First-principles data

| Compound | Symmetry | System | Theory | Remark | Result |
|---|---|---|---|---|---|
| cubic indium oxide | - | N$_{O}$–Va$_{O}$, total spin moment of 0 μB in the +3 charge state and 1 μB in the +2 charge state, with a metastable structure in the +2 charge state | DD-r2SCAN | one charge is never the lowest (negative U); the pair isn't bound at some charges; the host also self-traps holes; such values missed their lab check | E$_{em}$^vert (h⁺ capture, initial q = +2) 2.23 eV |
| alpha-quartz silica | - | Zr$_{Si}$–Va$_{Si}$, M$_{tot}$ = 0 μ_B at q = 0, M$_{tot}$ = 1 μ_B at q = -1 | HISS | a lower electronic state was found; such values missed their lab check | E$_{em}$ for electron capture at q = 0 (vertical, if radiative) 0.24 eV; E$_{abs}$ for hole photoemission to the valence band from q = 0 (vertical) 8.73 eV |
| monoclinic ZrO2 | P21/c | interstitial C, net spin 1 μB at charge +1 and 0 μB at charge 0 | r2SCAN meta-GGA | one charge is never the lowest (negative U); such energies were too low in their lab check | E$_{em}$ for electron capture at q = +1 (vertical, if radiative) 0.05 eV; optical ionization energy (vertical) for electron detrapping from charge 0 2.59 eV |
| diamond cubic Si | Fd-3m | Pt on Si's site next to interstitial O, net spin 1 μB at charge +1 and 0 μB at charge 0 | HSE06 hybrid DFT | such energies were too low in their lab check | E$_{em}$ for electron capture at q = +1 (vertical, if radiative) 0.93 eV; E$_{abs}$ for hole photoemission to the valence band from q = +1 (vertical) 0.21 eV |
| monoclinic hafnium oxide | - | W$_{Hf}$–Va$_{O}$, 4-coordinate O site, mean O–Hf bond length 2.20 Å, spin-only moments 2 μB (charge 0) and 3 μB (charge -1), charge -1 in a higher-lying local minimum | HSE06 hybrid DFT | the host also self-traps holes; such energies were too low in their lab check | E$_{em}$^vert (h⁺ capture, initial q = -1) 4.41 eV |
| zinc telluride | - | Va$_{Zn}$, M$_{tot}$ = 1 μ_B at q = -1, M$_{tot}$ = 0 μ_B at q = -2 | r2SCAN meta-GGA | depends on the cell's size; such energies were too low in their lab check | E$_{em}$ for electron capture at q = -1 (vertical, if radiative) 1.38 eV; optical ionization energy (vertical) for electron detrapping from charge -2 1.52 eV; E$_{em}$^vert (h⁺ capture, initial q = -2) 0.29 eV; E$_{abs}$ for hole photoemission to the valence band from q = -1 (vertical) 0.42 eV |
| c-boron nitride | - | Mn$_{B}$, total spin moment of 1 μB in the +1 charge state and 2 μB in the 0 charge state, with a metastable structure in the 0 charge state | HISS | a lower electronic state was found; such values missed their lab check | E$_{em}$ for electron capture at q = +1 (vertical, if radiative) 3.54 eV; optical ionization energy (vertical) for electron detrapping from charge 0 4.90 eV; E$_{em}$^vert (h⁺ capture, initial q = 0) 1.75 eV; E$_{abs}$ for hole photoemission to the valence band from q = +1 (vertical) 3.12 eV |
| 4H-silicon carbide | P6$_{3}$mc | Sc$_{Si}$–C$_{i}$, Si site with quasi-cubic stacking, spin magnetic moments of 1 μB in the 0 charge state and 0 μB in the -1 charge state, with the -1 state in a metastable atomic configuration | DD-r2SCAN | such values missed their lab check | E$_{em}$ for electron capture at q = 0 (vertical, if radiative) 0.71 eV; optical ionization energy (vertical) for electron detrapping from charge -1 1.87 eV; E$_{em}$^vert (h⁺ capture, initial q = -1) 1.63 eV; E$_{abs}$ for hole photoemission to the valence band from q = 0 (vertical) 2.79 eV |
| β-gallium oxide | - | Re$_{Ga}$, 6-coordinate Ga site, mean Ga–O bond length 2.00 Å, spin-only moments 0 μB (charge +4) and 1 μB (charge +3), charge +4 in a higher-lying local minimum | r2SCAN meta-GGA | one charge would lose its carrier to a band; such energies were too low in their lab check | E$_{em}$ for electron capture at q = +4 (vertical, if radiative) 2.26 eV |
| beta-silicon nitride | - | Tc$_{Si}$, total spin moment of 1 μB in the -2 charge state and 0 μB in the -3 charge state, with a metastable structure in the -2 charge state | HSE06 hybrid DFT | one charge is never the lowest (negative U); such energies were too low in their lab check | E$_{em}$ for electron capture at q = -2 (vertical, if radiative) 1.62 eV; optical ionization energy (vertical) for electron detrapping from charge -3 3.14 eV; E$_{em}$^vert (h⁺ capture, initial q = -3) 2.63 eV; E$_{abs}$ for hole photoemission to the valence band from q = -2 (vertical) 4.15 eV |
| indium phosphide | - | In$_{P}$, M$_{tot}$ = 0 μ_B at q = +4, M$_{tot}$ = 1 μ_B at q = +3 | r2SCAN meta-GGA | one charge is never the lowest (negative U); one charge would lose its carrier to a band; such energies were too low in their lab check | E$_{em}$ for electron capture at q = +4 (vertical, if radiative) 0.52 eV; E$_{abs}$ for hole photoemission to the valence band from q = +4 (vertical) 0.51 eV |
| wurtzite AlN | P63mc | Pd on Al's site, net spin 1 μB at charge -2 and 0 μB at charge -3 | r2SCAN meta-GGA | such energies were too low in their lab check | E$_{em}$ for electron capture at q = -2 (vertical, if radiative) 0.24 eV; optical ionization energy (vertical) for electron detrapping from charge -3 1.86 eV; E$_{em}$^vert (h⁺ capture, initial q = -3) 3.05 eV; E$_{abs}$ for hole photoemission to the valence band from q = -2 (vertical) 4.67 eV |
| HfZrO4 | Pc | Au on Hf's site, net spin 0 μB at charge -1 and 1 μB at charge -2 | HISS | the host also self-traps holes; such values missed their lab check | E$_{em}$^vert (h⁺ capture, initial q = -2) 2.07 eV; E$_{abs}$ for hole photoemission to the valence band from q = -1 (vertical) 5.02 eV |
| C | Fd-3m | As on C's site next to interstitial H, net spin 1 μB at charge +1 and 0 μB at charge 0, in a metastable form at charge +1 | r2SCAN meta-GGA | the pair isn't bound at some charges; such energies were too low in their lab check | E$_{em}$ for electron capture at q = +1 (vertical, if radiative) 2.39 eV; optical ionization energy (vertical) for electron detrapping from charge 0 3.25 eV; E$_{em}$^vert (h⁺ capture, initial q = 0) 1.11 eV; E$_{abs}$ for hole photoemission to the valence band from q = +1 (vertical) 1.97 eV |
| rutile titanium dioxide | - | Tc$_{Ti}$, M$_{tot}$ = 0 μ_B at q = +3, M$_{tot}$ = 1 μ_B at q = +2 | HISS | depends on the cell's size; such values missed their lab check | E$_{em}$ for electron capture at q = +3 (vertical, if radiative) 2.03 eV; optical ionization energy (vertical) for electron detrapping from charge +2 4.05 eV |